Relaxed structures from a DFT study of O on Si's site at the 90° Shockley partial in Si (Fd-3m)

They can include metastable forms and reference structures, such as a clean host or a free molecule. Learned potentials proposed many of the starting structures, and made any amorphous part.

The defect in the dipole's cell (OSi575), relaxed in r2SCAN:
576
Lattice="18.8602 -18.9094 0.0129 21.0645 18.9094 -0.0214 0 0 15.3992" pbc="T T T"
Si 19.64 -16.15 0.015
Si 21.827 -15.346 0.018
Si 15.062 -13.006 0.017
Si 21.738 -12.988 0.014
Si 17.285 -12.207 0.017
Si 23.923 -12.156 0.012
Si 10.548 -9.871 0.024
Si 17.26 -9.841 0.015
Si 23.902 -9.813 0.009
Si 19.487 -9.053 0.013
Si 19.522 -6.691 0.014
Si 26.135 -6.689 0.003
Si 8.261 -5.888 0.012
Si 15.071 -5.897 0.009
Si 21.751 -5.9 0.011
Si 28.348 -5.923 0.02
Si 28.408 -3.581 0.045
Si 15.171 -3.529 0.009
Si 21.86 -3.542 0.014
Si 3.68 -2.761 0.016
Si 17.445 -2.754 0.011
Si 24.097 -2.75 0.008
Si 17.746 -0.403 0.02
Si 24.401 -0.404 -0.003
Si 1.075 0.396 0.016
Si 19.988 0.399 0.008
Si 20.263 2.749 0.015
Si 26.998 2.717 0.021
Si 33.994 2.694 0.017
Si 7.341 2.795 0.001
Si 13.746 2.899 0.017
Si 22.513 3.543 0.022
Si 36.209 3.537 0.002
Si 15.955 3.611 0.008
Si 29.353 5.829 0.046
Si 16.015 5.947 0.002
Si 22.62 5.901 0.013
Si 31.602 6.636 0.011
Si 18.227 6.713 0.003
Si 24.865 6.675 0.021
Si 24.894 9.041 0.009
Si 18.248 9.06 -0.005
Si 20.457 9.849 -0.003
Si 27.132 9.817 0.017
Si 20.421 12.206 -0.015
Si 27.106 12.195 0.001
Si 22.631 12.993 -0.009
Si 22.535 15.353 -0.018
Si 30.605 -2.799 0.091
Si 3.343 -0.4 0.075
Si 7.629 0.43 0.071
Si 29.311 3.439 0.086
Si 13.353 0.616 0.267
Si 31.13 -0.582 0.783
Si 11.138 0.619 1.257
Si 33.344 -0.601 1.676
Si 11.721 -3.424 1.809
Si 10.58 2.872 1.759
Si 16.314 -16.15 1.935
Si 18.517 -15.349 1.94
Si 18.418 -12.992 1.938
Si 25.023 -12.957 1.922
Si 13.893 -12.259 1.942
Si 20.626 -12.199 1.937
Si 13.892 -9.866 1.934
Si 20.596 -9.842 1.935
Si 27.187 -9.816 1.904
Si 16.132 -9.064 1.942
Si 29.405 -9.092 1.919
Si 22.805 -9.041 1.935
Si 29.404 -6.775 1.924
Si 16.168 -6.687 1.945
Si 22.834 -6.691 1.936
Si 9.436 -6.64 1.935
Si 18.415 -5.906 1.941
Si 25.049 -5.908 1.927
Si 11.688 -5.825 1.873
Si 25.139 -3.557 1.937
Si 4.836 -3.542 1.946
Si 18.522 -3.542 1.946
Si 33.754 -2.894 1.907
Si 20.775 -2.75 1.939
Si 14.06 -2.699 1.913
Si 21.034 -0.396 1.942
Si 23.294 0.398 1.918
Si 37.661 0.395 1.862
Si 23.613 2.746 1.947
Si 4.074 2.761 1.932
Si 16.969 2.76 1.94
Si 32.722 3.379 1.941
Si 19.197 3.547 1.943
Si 6.225 3.61 1.904
Si 12.713 3.737 1.92
Si 32.716 5.795 1.931
Si 19.299 5.903 1.931
Si 25.982 5.878 1.95
Si 12.733 6.046 1.923
Si 21.525 6.695 1.938
Si 8.341 6.771 1.86
Si 14.944 6.761 1.916
Si 14.942 9.095 1.904
Si 21.557 9.056 1.926
Si 23.784 9.842 1.932
Si 17.15 9.853 1.915
Si 17.111 12.195 1.901
Si 23.757 12.207 1.921
Si 19.303 12.994 1.904
Si 25.983 12.998 1.929
Si 19.202 15.346 1.885
Si 21.389 16.144 1.898
Si 21.049 18.5 1.895
Si 9.431 -9.045 1.951
Si 31.592 -5.997 1.979
Si 31.579 -3.674 2.015
Si 27.352 -2.784 1.961
Si 7.058 -2.708 1.956
Si 14.535 -0.369 2.014
Si 27.58 -0.425 1.957
Si 4.475 0.413 1.995
Si 16.755 0.405 1.97
Si 25.901 3.508 1.963
Si 28.245 6.633 1.983
Si 28.266 9.028 1.95
Si 6.789 -0.34 2.105
Si 30.37 2.65 2.065
Si 29.768 0.356 2.384
Si 11.237 -0.339 3.467
Si 34.281 0.344 3.663
Si 9.467 3.685 3.694
Si 26.087 -9.07 3.837
Si 26.092 -6.743 3.849
Si 12.794 -6.633 3.829
Si 28.306 -6.042 3.844
Si 10.661 -2.648 3.757
Si 36.578 -0.416 3.767
Si 1.082 0.4 3.822
Si 33.988 2.705 3.833
Si 13.686 2.79 3.829
Si 36.21 3.532 3.835
Si 15.989 5.921 3.846
Si 9.449 6.01 3.762
Si 11.642 6.774 3.847
Si 18.235 9.04 3.839
Si 11.639 9.093 3.849
Si 20.444 9.839 3.847
Si 20.411 12.196 3.832
Si 16.025 12.953 3.84
Si 22.619 12.985 3.839
Si 22.516 15.342 3.826
Si 18.115 16.146 3.817
Si 19.641 -16.148 3.863
Si 21.828 -15.344 3.867
Si 15.064 -13.012 3.861
Si 21.731 -12.993 3.862
Si 17.287 -12.214 3.863
Si 23.923 -12.195 3.857
Si 10.548 -9.875 3.871
Si 23.888 -9.852 3.856
Si 17.262 -9.849 3.862
Si 19.487 -9.06 3.86
Si 12.777 -9.034 3.852
Si 19.521 -6.7 3.861
Si 15.056 -5.87 3.868
Si 21.745 -5.904 3.86
Si 8.323 -5.808 3.87
Si 28.328 -3.736 3.857
Si 34.829 -3.616 3.851
Si 15.13 -3.491 3.874
Si 21.849 -3.548 3.862
Si 8.311 -3.39 3.856
Si 3.653 -2.769 3.856
Si 24.075 -2.758 3.859
Si 17.424 -2.74 3.873
Si 3.321 -0.408 3.857
Si 17.725 -0.389 3.937
Si 24.293 -0.404 3.866
Si 13.436 0.43 3.907
Si 19.996 0.4 3.902
Si 26.51 0.369 3.854
Si 26.985 2.699 3.912
Si 20.273 2.751 3.871
Si 7.293 2.893 3.855
Si 22.524 3.542 3.874
Si 15.902 3.565 3.856
Si 29.355 5.821 3.937
Si 22.629 5.905 3.864
Si 31.608 6.63 3.867
Si 18.208 6.691 3.852
Si 24.876 6.685 3.872
Si 24.91 9.059 3.86
Si 13.859 9.814 3.85
Si 27.155 9.845 3.875
Si 13.848 12.132 3.86
Si 27.149 12.242 3.856
Si 30.463 -2.871 3.957
Si 29.318 3.429 4.013
Si 7.699 0.602 4.123
Si 29.887 -0.64 4.54
Si 9.904 0.609 5.125
Si 27.703 -0.625 5.586
Si 10.443 2.854 5.628
Si 11.712 -3.436 5.743
Si 33.712 -2.803 5.747
Si 33.435 -0.44 5.676
Si 37.707 0.397 5.688
Si 8.354 6.747 5.712
Si 19.225 15.343 5.744
Si 21.106 18.509 5.733
Si 16.299 -16.156 5.784
Si 18.506 -15.358 5.79
Si 18.412 -12.999 5.791
Si 25.02 -12.945 5.795
Si 13.941 -12.21 5.789
Si 20.62 -12.209 5.789
Si 20.586 -9.853 5.788
Si 13.916 -9.834 5.775
Si 27.193 -9.83 5.756
Si 9.43 -9.059 5.801
Si 22.794 -9.061 5.781
Si 29.398 -9.068 5.784
Si 16.151 -9.049 5.786
Si 9.434 -6.653 5.792
Si 16.182 -6.681 5.783
Si 22.815 -6.715 5.785
Si 29.398 -6.748 5.786
Si 31.609 -6.027 5.79
Si 18.426 -5.904 5.786
Si 25.025 -5.946 5.775
Si 11.682 -5.836 5.769
Si 31.595 -3.715 5.795
Si 4.815 -3.552 5.777
Si 25.088 -3.613 5.785
Si 18.533 -3.544 5.787
Si 27.298 -2.909 5.769
Si 7.025 -2.709 5.771
Si 14.021 -2.694 5.824
Si 20.782 -2.749 5.789
Si 21.078 -0.4 5.819
Si 4.303 0.404 5.815
Si 23.323 0.399 5.822
Si 23.609 2.749 5.808
Si 4.074 2.77 5.781
Si 16.953 2.76 5.789
Si 19.19 3.542 5.791
Si 25.886 3.515 5.823
Si 32.861 3.502 5.797
Si 6.232 3.628 5.799
Si 12.657 3.589 5.756
Si 12.701 5.936 5.761
Si 19.293 5.901 5.782
Si 25.978 5.881 5.806
Si 32.785 5.874 5.785
Si 14.915 6.699 5.777
Si 21.522 6.69 5.786
Si 14.938 9.037 5.778
Si 28.265 9.022 5.811
Si 21.552 9.051 5.775
Si 17.147 9.815 5.766
Si 23.779 9.835 5.781
Si 17.127 12.155 5.751
Si 23.747 12.2 5.767
Si 19.31 12.986 5.757
Si 25.97 12.991 5.773
Si 21.41 16.146 5.755
Si 6.517 -0.374 5.881
Si 16.597 0.414 5.861
Si 30.64 2.669 5.908
Si 28.243 6.623 5.854
Si 14.271 -0.331 5.955
Si 31.258 0.37 6.102
Si 9.81 -0.372 7.311
Si 34.826 -3.638 7.644
Si 10.407 -2.681 7.599
Si 36.734 -0.413 7.642
Si 26.833 0.309 7.628
Si 34.53 0.367 7.567
Si 9.462 3.68 7.588
Si 9.44 6.004 7.641
Si 19.636 -16.15 7.718
Si 21.825 -15.349 7.719
Si 15.072 -13.002 7.718
Si 21.736 -12.991 7.715
Si 17.292 -12.204 7.719
Si 23.921 -12.161 7.712
Si 10.548 -9.883 7.726
Si 17.263 -9.838 7.716
Si 23.898 -9.819 7.709
Si 12.784 -9.062 7.704
Si 19.488 -9.052 7.715
Si 26.106 -9.038 7.682
Si 12.815 -6.673 7.68
Si 19.521 -6.691 7.716
Si 26.129 -6.699 7.696
Si 8.259 -5.887 7.713
Si 15.071 -5.898 7.71
Si 21.75 -5.9 7.713
Si 28.342 -5.935 7.708
Si 28.396 -3.594 7.717
Si 8.184 -3.512 7.699
Si 15.172 -3.529 7.711
Si 21.852 -3.541 7.716
Si 30.629 -2.906 7.739
Si 3.679 -2.758 7.718
Si 17.448 -2.752 7.715
Si 24.085 -2.753 7.706
Si 17.755 -0.402 7.73
Si 24.493 -0.417 7.69
Si 1.07 0.395 7.729
Si 20.004 0.397 7.729
Si 20.266 2.748 7.721
Si 27.047 2.667 7.708
Si 34.02 2.694 7.72
Si 7.337 2.793 7.701
Si 13.743 2.899 7.719
Si 22.518 3.539 7.73
Si 36.225 3.544 7.705
Si 15.951 3.613 7.712
Si 16.012 5.95 7.708
Si 22.62 5.899 7.717
Si 31.61 6.618 7.716
Si 18.225 6.714 7.706
Si 24.865 6.672 7.727
Si 11.643 6.75 7.682
Si 24.893 9.04 7.712
Si 11.641 9.075 7.686
Si 18.246 9.06 7.7
Si 13.851 9.826 7.704
Si 27.13 9.821 7.724
Si 20.455 9.851 7.699
Si 13.836 12.157 7.713
Si 20.421 12.206 7.689
Si 27.103 12.199 7.704
Si 16.029 12.939 7.664
Si 22.63 12.996 7.694
Si 22.536 15.355 7.687
Si 18.117 16.133 7.663
Si 3.339 -0.398 7.781
Si 7.623 0.429 7.77
Si 29.378 3.307 7.836
Si 29.383 5.749 7.771
Si 13.349 0.616 7.968
Si 31.178 -0.674 8.21
Si 11.133 0.619 8.957
Si 33.345 -0.619 9.305
Si 11.72 -3.426 9.508
Si 10.577 2.872 9.46
Si 16.318 -16.152 9.644
Si 18.52 -15.348 9.645
Si 18.42 -12.992 9.642
Si 25.025 -12.953 9.624
Si 13.89 -12.275 9.643
Si 20.627 -12.199 9.639
Si 13.89 -9.877 9.635
Si 20.597 -9.844 9.637
Si 27.189 -9.808 9.606
Si 9.432 -9.05 9.649
Si 16.13 -9.069 9.643
Si 29.403 -9.076 9.624
Si 22.805 -9.043 9.636
Si 29.402 -6.752 9.627
Si 16.168 -6.689 9.646
Si 22.833 -6.697 9.636
Si 9.436 -6.643 9.633
Si 18.417 -5.906 9.643
Si 25.046 -5.917 9.624
Si 11.687 -5.827 9.573
Si 25.118 -3.575 9.627
Si 4.834 -3.537 9.648
Si 18.527 -3.541 9.65
Si 33.766 -2.903 9.577
Si 27.321 -2.814 9.635
Si 14.058 -2.7 9.613
Si 20.783 -2.749 9.646
Si 21.091 -0.4 9.649
Si 23.386 0.381 9.628
Si 37.676 0.395 9.616
Si 23.637 2.735 9.643
Si 4.075 2.763 9.634
Si 16.967 2.761 9.641
Si 19.195 3.549 9.643
Si 25.931 3.477 9.647
Si 6.226 3.613 9.606
Si 12.711 3.736 9.623
Si 32.714 5.763 9.632
Si 19.297 5.904 9.633
Si 25.994 5.855 9.64
Si 12.733 6.045 9.629
Si 21.522 6.697 9.637
Si 8.342 6.777 9.563
Si 14.946 6.753 9.633
Si 28.271 9.014 9.644
Si 14.948 9.083 9.637
Si 21.555 9.058 9.628
Si 23.781 9.844 9.631
Si 17.151 9.853 9.622
Si 17.114 12.196 9.612
Si 23.755 12.209 9.622
Si 19.307 12.991 9.613
Si 25.98 13.005 9.628
Si 19.209 15.342 9.598
Si 21.394 16.145 9.609
Si 21.06 18.502 9.627
Si 31.601 -6.018 9.67
Si 31.596 -3.7 9.686
Si 7.057 -2.707 9.657
Si 27.696 -0.499 9.672
Si 14.531 -0.37 9.714
Si 4.474 0.415 9.7
Si 16.75 0.405 9.67
Si 32.73 3.331 9.65
Si 28.258 6.609 9.673
Si 6.789 -0.339 9.807
Si 30.447 2.388 9.838
Si 29.989 -0.113 10.083
Si 11.235 -0.34 11.165
Si 30.509 -2.509 11.404
Si 34.161 0.305 11.379
Si 9.468 3.69 11.395
Si 26.114 -9.021 11.537
Si 26.139 -6.678 11.547
Si 12.793 -6.637 11.528
Si 28.358 -5.92 11.543
Si 28.424 -3.572 11.536
Si 34.811 -3.601 11.548
Si 10.66 -2.649 11.456
Si 36.509 -0.424 11.484
Si 1.093 0.406 11.542
Si 33.981 2.678 11.544
Si 13.685 2.788 11.529
Si 36.202 3.518 11.542
Si 9.45 6.016 11.463
Si 11.642 6.784 11.549
Si 18.235 9.043 11.544
Si 20.411 12.196 11.539
Si 27.149 12.244 11.548
Si 16.012 12.967 11.543
Si 22.619 12.985 11.543
Si 22.517 15.342 11.534
Si 18.103 16.149 11.519
Si 19.648 -16.142 11.569
Si 21.835 -15.334 11.57
Si 15.057 -13.024 11.565
Si 21.742 -12.98 11.564
Si 17.282 -12.219 11.565
Si 23.936 -12.173 11.558
Si 10.548 -9.883 11.568
Si 17.261 -9.853 11.563
Si 23.911 -9.823 11.556
Si 19.488 -9.059 11.561
Si 12.775 -9.04 11.55
Si 19.527 -6.698 11.562
Si 15.054 -5.872 11.567
Si 21.754 -5.9 11.562
Si 8.323 -5.808 11.566
Si 15.13 -3.493 11.574
Si 21.867 -3.543 11.567
Si 8.311 -3.391 11.555
Si 3.653 -2.767 11.562
Si 24.101 -2.754 11.565
Si 17.424 -2.741 11.573
Si 3.328 -0.406 11.568
Si 17.729 -0.391 11.628
Si 24.41 -0.409 11.59
Si 26.683 0.348 11.597
Si 13.432 0.429 11.605
Si 20.003 0.397 11.586
Si 20.276 2.749 11.564
Si 27.012 2.692 11.609
Si 7.295 2.896 11.556
Si 22.529 3.539 11.56
Si 15.901 3.561 11.56
Si 29.37 5.782 11.611
Si 15.99 5.915 11.556
Si 22.63 5.903 11.556
Si 31.607 6.618 11.559
Si 18.207 6.693 11.554
Si 24.879 6.678 11.557
Si 11.637 9.105 11.551
Si 24.912 9.055 11.551
Si 13.848 9.845 11.567
Si 20.444 9.84 11.55
Si 27.154 9.848 11.56
Si 13.825 12.175 11.585
Si 29.343 3.369 11.683
Si 7.703 0.605 11.822
Si 9.907 0.611 12.825
Si 10.446 2.856 13.327
Si 31.5 -3.466 13.404
Si 11.711 -3.436 13.441
Si 33.689 -2.776 13.444
Si 33.142 -0.468 13.355
Si 37.67 0.391 13.385
Si 8.359 6.763 13.411
Si 19.209 15.347 13.447
Si 21.084 18.508 13.434
Si 16.296 -16.159 13.486
Si 18.505 -15.357 13.492
Si 18.412 -12.998 13.491
Si 25.026 -12.935 13.495
Si 13.923 -12.226 13.488
Si 20.622 -12.203 13.489
Si 13.907 -9.845 13.475
Si 20.594 -9.845 13.487
Si 27.2 -9.809 13.455
Si 9.43 -9.057 13.493
Si 16.144 -9.056 13.485
Si 22.804 -9.046 13.481
Si 29.401 -9.034 13.479
Si 9.434 -6.653 13.488
Si 16.179 -6.686 13.482
Si 22.835 -6.698 13.485
Si 29.396 -6.704 13.481
Si 18.425 -5.907 13.485
Si 25.051 -5.917 13.478
Si 11.681 -5.835 13.466
Si 31.552 -5.85 13.455
Si 4.819 -3.555 13.477
Si 25.139 -3.579 13.487
Si 18.535 -3.547 13.485
Si 20.786 -2.75 13.487
Si 27.361 -2.85 13.489
Si 7.027 -2.709 13.47
Si 14.02 -2.695 13.522
Si 27.773 -0.552 13.489
Si 21.076 -0.401 13.499
O 29.432 -0.366 13.479
Si 4.316 0.409 13.518
Si 23.319 0.401 13.49
Si 4.08 2.775 13.482
Si 16.956 2.754 13.487
Si 23.605 2.751 13.497
Si 19.192 3.541 13.484
Si 25.878 3.521 13.504
Si 32.829 3.472 13.497
Si 6.237 3.636 13.499
Si 12.659 3.59 13.454
Si 12.702 5.937 13.458
Si 19.296 5.9 13.478
Si 25.974 5.886 13.493
Si 32.762 5.853 13.484
Si 28.237 6.636 13.511
Si 14.912 6.709 13.479
Si 21.525 6.688 13.481
Si 21.556 9.049 13.473
Si 28.263 9.029 13.488
Si 14.93 9.053 13.483
Si 17.141 9.825 13.467
Si 23.782 9.831 13.476
Si 17.115 12.167 13.453
Si 23.751 12.197 13.465
Si 19.302 12.99 13.46
Si 25.973 12.989 13.47
Si 21.398 16.146 13.457
Si 6.526 -0.373 13.582
Si 14.269 -0.332 13.65
Si 16.594 0.41 13.552
Si 30.583 2.657 13.622
Si 30.868 0.315 13.999
Si 9.815 -0.371 15.011
Si 34.378 0.348 15.213
Si 34.789 -3.624 15.35
Si 10.409 -2.681 15.298
Si 36.631 -0.41 15.306
Si 9.466 3.683 15.286
Si 9.443 6.009 15.337
Si 12.783 -9.057 15.402
Si 26.109 -9.029 15.383
Si 12.815 -6.67 15.378
Si 8.186 -3.513 15.398
Si 26.683 0.368 15.367
Si 11.646 6.757 15.374
Si 11.64 9.083 15.374
Si 13.83 9.886 15.381
Si 13.792 12.241 15.376
Si 16.009 12.955 15.362
Si 18.084 16.143 15.357
